Simulation summary

r²SCAN on r²SCAN+rVV10 geometries gives a surface Mg atom (bonded to 4 O, and to F and C of the adsorbate; 0.1 Å above the adsorbate-free surface's top heavy atom) beside reacted CF2 (split into CO (with O from the slab, on Mg) and 2 × F (on Mg)) on bare MgO(100) surface (coverage 0.71 per nm²) (remark: other products may be lower) a ground-state partial charge on Mg from Bader analysis of 1.68 e and a net Bader charge of the core-ionized magnesium atom, core-hole charge included of 2.28 e.